| formula | case | theory | remark | log10[uptake rate on Co(0001) / uptake rate on SiO2] at 150 °C | log10[uptake rate on Co(0001) / uptake rate on SiO2] at 250 °C |
|---|---|---|---|---|---|
| clean Co(0001) surface versus an a-SiO2 surface with 4.1 OH groups per nm² | initial uptake of HfCl4 after the inhibitor (dimethylamino)trimethylsilane (100 Pa; a layer with a one-molecule gap in each cell wherever it stays), precursor at 10 Pa | transition-state theory on rev-vdW-DF2//r²SCAN+rVV10 (no better than guessing on published processes) | this method missed its lab check on sticking probabilities; first steps on ideal surfaces, not a film's selectivity; one patch of a glass that a learned potential made; the slab has a lower form; this approach missed its lab check on selectivity; uptake on Co(0001) may be too high; uptake on SiO2 may be too high | 3.1 | 3.4 |